Computed values

Within LAK on r2SCAN geometries, a Ga atom (neighbours O at 1.80, 1.86 and 1.89 Å; nearest metal Ga at 2.95 Å; 1.78 Å from the defect) with the most spin in its sphere at an O vacancy (charge +1; the missing O was bonded to 3 Ga; nearest metals Ga at 1.8 Å, Ga at 1.8 Å, Ga at 2.8 Å, Ga at 3.1 Å and Ga at 3.6 Å) in amorphous Ga2O3 (remark: not checked against measurements; a learned potential made the glass; the isotropic part lacks core polarization; this form is never the stable one in HSE06) is found to have a ⁶⁹Ga isotropic hyperfine coupling constant of 1857 MHz, a smallest-magnitude ⁶⁹Ga A-tensor principal value of 1786 MHz, an intermediate-magnitude principal value of the ⁶⁹Ga hyperfine tensor of 1789 MHz and a ⁶⁹Ga hyperfine coupling A_zz (largest-magnitude principal value) of 1995 MHz.